Calculated properties

[DFT-r2SCAN] BiAg2Y5 [I4/mcm]: electrons per atom (filled shells, Y 4d) = 2.1, band centre from the Fermi level (filled shells, Y 4d) = -1.46 eV, electrons per atom (filled shells, Ag 4d) = 9.7, band centre from the Fermi level (filled shells, Ag 4d) = -5.28 eV, electrons per atom (filled shells, Bi 6s) = 1.6, band centre from the Fermi level (filled shells, Bi 6s) = -11.32 eV
[DFT-r2SCAN] NiCoY2Ge4 [Amm2]: electrons per atom (filled shells, Y 4d) = 2.2, band centre from the Fermi level (filled shells, Y 4d) = -2.80 eV, electrons per atom (filled shells, Co 3d) = 8.0, band centre from the Fermi level (filled shells, Co 3d) = -1.68 eV, electrons per atom (filled shells, Ni 3d) = 8.9, band centre from the Fermi level (filled shells, Ni 3d) = -2.43 eV
[r²SCAN+rVV10] C6H6IKO4S [P2_1/c]: electrons per atom (filled shells, K 3p) = 6.0, band centre from the valence band top (filled shells, K 3p) = -10.91 eV, electrons per atom (filled shells, H 1s) = 0.6, band centre from the valence band top (filled shells, H 1s) = -5.72 eV, electrons per atom (filled shells, C 2p) = 2.9, band centre from the valence band top (filled shells, C 2p) = -4.38 eV
[r²SCAN+U] MnZnMg14O16 [P4/mmm]: electrons per atom (filled shells, Zn 3d) = 9.9, band centre from the valence band top (filled shells, Zn 3d) = -5.99 eV, electrons per atom (filled shells, Mn 3d) = 5.2, band centre from the valence band top (filled shells, Mn 3d) = -2.56 eV, electrons per atom (filled shells, O 2p) = 5.5, band centre from the valence band top (filled shells, O 2p) = -3.93 eV